alpha-cristobalite germanium dioxide, +1% biaxial strain in the (110) plane | BLYP | total energy per atom referenced to zero strain: 0.184 meV/atom | half-trace of the in-plane stress tensor (compression negative): 0.407 GPa
rutile hafnium oxide, +1% biaxial strain in the (001) plane | PET-OMat-S (machine-learned potential) | total energy per atom referenced to zero strain: 2.818 meV/atom | half-trace of the in-plane stress tensor (compression negative): 3.503 GPa
zirconium germanate [Cmmm, #65], -3% biaxial strain in the (001) plane | GAM | total energy per atom referenced to zero strain: 22.80 meV/atom | half-trace of the in-plane stress tensor (compression negative): -10.48 GPa
Y2Sc2AlN5 [R3m, #160], +2% uniaxial strain along [1-100], other dimensions held | DFT-PBEsol | total energy per atom referenced to zero strain: 5.105 meV/atom | tension-positive uniaxial stress: 6.779 GPa
ordered InP0.6As0.2Sb0.2 [Cm, #8], +2.25% biaxial strain in the (001) plane, other dimensions held | GFN1-xTB (tight binding) | total energy per atom referenced to zero strain: 10.96 meV/atom | half-trace of the in-plane stress tensor (compression negative): 2.648 GPa
GeSbSe3 [R-3, #148], +1% uniaxial strain along [1-100] | BEEF-vdW | total energy per atom referenced to zero strain: 0.496 meV/atom | tension-positive uniaxial stress: 0.485 GPa
InGa5Sb6 [R3, #146], +2% biaxial strain in the (0001) plane, other dimensions held | PET-OMAD-S (machine-learned potential) | total energy per atom referenced to zero strain: 8.149 meV/atom | half-trace of the in-plane stress tensor (compression negative): 2.105 GPa
ordered Mg0.25Hg0.5Zn0.25Se [R3m, #160], +2.4% uniaxial strain along [0001], other dimensions held | r2SCAN+SOC | total energy per atom referenced to zero strain: 4.226 meV/atom | tension-positive uniaxial stress: 2.089 GPa
ordered Cs0.5Rb0.5CdP [P4mm, #99], +0.8% biaxial strain in the (001) plane | rev-vdW-DF2 | total energy per atom referenced to zero strain: 0.689 meV/atom | half-trace of the in-plane stress tensor (compression negative): 0.465 GPa
ordered Hf0.5Ti1.5MoPt [I4mm, #107], +2.4% biaxial strain in the (110) plane | PET-OMat-S (machine-learned potential) | total energy per atom referenced to zero strain: 12.20 meV/atom | half-trace of the in-plane stress tensor (compression negative): 5.069 GPa
SnGe5 [Imm2], +3% biaxial strain in the (010) plane | DFT-HSE06 | total energy per atom referenced to zero strain: 19.80 meV/atom | half-trace of the in-plane stress tensor (compression negative): 4.069 GPa
Na3HF2 [Immm, #71], +1.6% uniaxial strain along [001], other dimensions held | DFT-PBEsol | total energy per atom referenced to zero strain: 0.720 meV/atom | tension-positive uniaxial stress: 1.110 GPa
YFe2GeSi [I4mm, #107], -0.75% biaxial strain in the (001) plane | MACE-MPA-0 (machine-learned potential) | total energy per atom referenced to zero strain: 0.667 meV/atom | half-trace of the in-plane stress tensor (compression negative): -0.909 GPa
tetragonal rutile tin dioxide, -1% biaxial strain in the (110) plane | DFT-r2SCAN | total energy per atom referenced to zero strain: 4.657 meV/atom | half-trace of the in-plane stress tensor (compression negative): -5.785 GPa
nickel tungstate [P2/c, #13], +2% biaxial strain in the (001) plane | SevenNet-0 (machine-learned potential) (remark: not the ground state) | total energy per atom referenced to zero strain: 5.762 meV/atom | half-trace of the in-plane stress tensor (compression negative): 4.064 GPa
ordered Cd0.6Hg0.4S0.8Te0.2 [Imm2, #44], +1.5% biaxial strain in the (100) plane | DFT-PBEsol | total energy per atom referenced to zero strain: 3.093 meV/atom | half-trace of the in-plane stress tensor (compression negative): 1.198 GPa
ordered SnS0.25Se0.25Te0.5 [R3m, #160], +3.6% biaxial strain in the (11-20) plane, other dimensions held | DFT-r2SCAN (remark: doubtful: the cells may differ in a second way, such as a distortion that only some of them made, so their differences needn't come from the stated change) | total energy per atom referenced to zero strain: 15.84 meV/atom
CaAl2O4 [P21/m], +2.4% uniaxial strain along [100], other dimensions held | r2SCAN-L | total energy per atom referenced to zero strain: 7.004 meV/atom | tension-positive uniaxial stress: 9.603 GPa
Y2In2Se5S [Cm], -3% uniaxial strain along [001] | PET-OMat-S+D3(BJ) (machine-learned potential) | total energy per atom referenced to zero strain: 3.810 meV/atom | tension-positive uniaxial stress: -1.469 GPa
RaAlInTe4 [I222, #23], -1.2% uniaxial strain along [100] | DFT-PBEsol | total energy per atom referenced to zero strain: 0.741 meV/atom | tension-positive uniaxial stress: -0.541 GPa
ordered MgSe0.5Te0.5 [I-42d, #122], -1.5% biaxial strain in the (100) plane | DFT-PBEsol | total energy per atom referenced to zero strain: 1.626 meV/atom | half-trace of the in-plane stress tensor (compression negative): -0.588 GPa
Ga2S2Te [I41md], +0.75% biaxial strain in the (110) plane | MS0 | total energy per atom referenced to zero strain: 0.142 meV/atom | half-trace of the in-plane stress tensor (compression negative): 0.258 GPa
potassium hexafluoroarsenate [R-3, #148], -1.5% uniaxial strain along [0001] | DFT (LDA) | total energy per atom referenced to zero strain: 0.693 meV/atom | tension-positive uniaxial stress: -1.237 GPa
CsK2InCl6 [R3, #146], -1% biaxial strain in the (0001) plane | DFT-PBEsol | total energy per atom referenced to zero strain: 0.513 meV/atom | half-trace of the in-plane stress tensor (compression negative): -0.243 GPa
CdPb2S3 [Immm], +1.6% biaxial strain in the (001) plane | SevenNet-l3i5 (machine-learned potential) | total energy per atom referenced to zero strain: 3.762 meV/atom | half-trace of the in-plane stress tensor (compression negative): 1.488 GPa
scheelite lutetium niobate [I41/a, #88], +1% biaxial strain in the (001) plane | PET-MAD-S 1.6 (machine-learned potential) | total energy per atom referenced to zero strain: 2.492 meV/atom | half-trace of the in-plane stress tensor (compression negative): 3.300 GPa
perovskite potassium magnesium fluoride, +3.38% shear strain between [001] and [110] | OFR2 | total energy per atom referenced to zero strain: 2.176 meV/atom | shearing stress (τ): 1.660 GPa
In7PAs6 [R3m, #160], +1% uniaxial strain along [11-20] | SevenNet-0+D3(BJ) (machine-learned potential) | total energy per atom referenced to zero strain: 0.464 meV/atom | tension-positive uniaxial stress: 0.524 GPa
IrIn2 [C2/m, #12], +3% biaxial strain in the (001) plane | DFT-r2SCAN (remark: doubtful) | total energy per atom referenced to zero strain: 10.94 meV/atom
magnesium germanium nitride [R-3m, #166], -1% uniaxial strain along [11-20] | PET-OMAD-S (machine-learned potential) | total energy per atom referenced to zero strain: 1.233 meV/atom | tension-positive uniaxial stress: -4.273 GPa
KGeO6I [P312, #149], +1.2% uniaxial strain along [1-100] | r2SCAN+D3(BJ) | total energy per atom referenced to zero strain: 1.021 meV/atom | tension-positive uniaxial stress: 1.890 GPa
MgZn4Se2Te3 [I-4m2], -1.2% uniaxial strain along [001] | DFT-r2SCAN | total energy per atom referenced to zero strain: 0.478 meV/atom | tension-positive uniaxial stress: -0.467 GPa